{"compound": "Sr3BiBr3", "space_group": "#221", "method": "r2SCAN with spin-orbit coupling", "split-off energy Δ0 at the VBM in r²SCAN [eV]": 1.645, "r²SCAN spin-splitting energy ΔE at the VBM [meV]": 0.000, "Rashba spin-orbit coupling strength at the top of the valence band in r2SCAN [eV Å]": 0.00, "r2SCAN spin splitting at the conduction band minimum [meV]": 0.000, "r2SCAN Rashba coefficient αR at the CBM [eV Å]": 0.00}
{"compound": "Cd2ZnTe3", "space_group": "#44", "method": "r2SCAN with spin-orbit coupling", "split-off energy Δ0 at the VBM in r²SCAN [eV]": 0.841, "r²SCAN spin-splitting energy ΔE at the VBM [meV]": 0.000, "Rashba spin-orbit coupling strength at the top of the valence band in r2SCAN [eV Å]": 0.04, "r2SCAN spin splitting at the conduction band minimum [meV]": 0.000, "r2SCAN Rashba coefficient αR at the CBM [eV Å]": 0.05}
{"compound": "Ca2MgTe2I2", "space_group": "#166", "method": "r2SCAN with spin-orbit coupling", "split-off energy Δ0 at the VBM in r²SCAN [eV]": 0.352, "r²SCAN spin-splitting energy ΔE at the VBM [meV]": 0.000, "Rashba spin-orbit coupling strength at the top of the valence band in r2SCAN [eV Å]": 0.00, "r2SCAN spin splitting at the conduction band minimum [meV]": 0.000, "r2SCAN Rashba coefficient αR at the CBM [eV Å]": 0.00}
{"compound": "antiperovskite Mg3AsN", "space_group": "#221", "method": "r2SCAN with spin-orbit coupling", "split-off energy Δ0 at the VBM in r²SCAN [eV]": 0.202, "r²SCAN spin-splitting energy ΔE at the VBM [meV]": 0.000, "Rashba spin-orbit coupling strength at the top of the valence band in r2SCAN [eV Å]": 0.00, "r2SCAN spin splitting at the conduction band minimum [meV]": 0.000, "r2SCAN Rashba coefficient αR at the CBM [eV Å]": 0.00}